Computed values

formula & symmetry & system & theory & remark & result & expt. \\
\hline
YLu2AlN (yttrium lutetium aluminum nitride) & P4/mmm & - & MGGAC & - & optical reflectivity at a wavelength of 589 nm 53.03 %; index of refraction n for 589 nm light 3.396; k (589 nm) 3.098; index of refraction n for 193 nm light 1.341; k (193 nm) 1.599 & - \\
Zn3PbSe4 & Pm-3m & - & r2SCAN & - & optical reflectivity at a wavelength of 589 nm 47.40 %; index of refraction n for 589 nm light 4.349; index of refraction n for 193 nm light 1.182; k (193 nm) 1.933 & - \\
TiCuNiAl & F-43m & - & PBEsol & - & optical reflectivity at a wavelength of 589 nm 47.28 %; index of refraction n for 589 nm light 3.234; k (589 nm) 2.571; index of refraction n for 193 nm light 1.470; k (193 nm) 2.237 & - \\
TaTi2SnS8 (tantalum titanium tin sulfide) & P2/m & - & rev-vdW-DF2 & - & optical reflectivity at a wavelength of 589 nm 37.17 %; index of refraction n for 589 nm light 2.510; k (589 nm) 1.913; index of refraction n for 193 nm light 1.802; k (193 nm) 2.030 & - \\
AlB2-type yttrium diboride & - & - & WC & - & optical reflectivity at a wavelength of 589 nm 30.57 %; index of refraction n for 589 nm light 2.434; k (589 nm) 1.493; index of refraction n for 193 nm light 2.402; k (193 nm) 1.716 & - \\
MgAs2P2 & P2_1/c & - & PBEsol & - & optical reflectivity at a wavelength of 589 nm 39.45 %; index of refraction n for 589 nm light 4.178; k (589 nm) 0.890; index of refraction n for 193 nm light 1.440; k (193 nm) 2.663 & - \\
Ge4SeTe3 & Pm & - & HLE16 & - & optical reflectivity at a wavelength of 589 nm 66.63 %; index of refraction n for 589 nm light 4.301; k (589 nm) 4.843; index of refraction n for 193 nm light 1.119; k (193 nm) 1.589 & - \\
InGaB2As3Sb & P1 & - & PBEsol & - & optical reflectivity at a wavelength of 589 nm 41.70 %; index of refraction n for 589 nm light 4.340; k (589 nm) 1.122; index of refraction n for 193 nm light 1.135; k (193 nm) 2.610 & - \\
vanadium(II) selenide & Pnma & - & r2SCAN & - & optical reflectivity at a wavelength of 589 nm 46.90 %; index of refraction n for 589 nm light 3.370; index of refraction n for 193 nm light 1.743; k (193 nm) 2.276 & - \\
Cu2SnSeTe2 & Cmc2_1 & - & PBEsol & - & optical reflectivity at a wavelength of 589 nm 35.12 %; index of refraction n for 589 nm light 3.122; k (589 nm) 1.502; index of refraction n for 193 nm light 1.572; k (193 nm) 2.361 & - \\
CdSe & P42/mnm & - & HSE06 & doubtful: the k-mesh, or the interpolation on it, may be too coarse & optical reflectivity at a wavelength of 589 nm 20.19 %; index of refraction n for 589 nm light 2.589; k (589 nm) 0.309 & CdSe (P63mc): refractive index = 2.4 (at 4300 nm) \\
Pt9CuIn2 intermetallic & P4/mmm & - & TM & - & optical reflectivity at a wavelength of 589 nm 67.80 %; index of refraction n for 589 nm light 2.881; k (589 nm) 4.553; index of refraction n for 193 nm light 1.722; k (193 nm) 1.652 & - \\
V4GaSi (vanadium gallium silicide) & P4/mmm & - & r2SCAN & - & optical reflectivity at a wavelength of 589 nm 53.60 %; index of refraction n for 589 nm light 3.995; index of refraction n for 193 nm light 1.741; k (193 nm) 2.060 & - \\
HfTaAl4 & F-43m & Zr substituting for Hf, 1 in 4 & MS0 & - & optical reflectivity at a wavelength of 589 nm 54.12 %; index of refraction n for 589 nm light 4.105; k (589 nm) 3.119; index of refraction n for 193 nm light 1.385; k (193 nm) 2.709 & - \\
Sc3RhNi2Ge3 & Amm2 & - & PBEsol & - & optical reflectivity at a wavelength of 589 nm 47.43 %; index of refraction n for 589 nm light 3.399; k (589 nm) 2.552; index of refraction n for 193 nm light 1.672; k (193 nm) 1.993 & - \\
Ag4TeSeS4 & Cm & - & BEEF-vdW & - & optical reflectivity at a wavelength of 589 nm 40.16 %; index of refraction n for 589 nm light 3.151; k (589 nm) 1.958; index of refraction n for 193 nm light 1.235; k (193 nm) 1.532 & - \\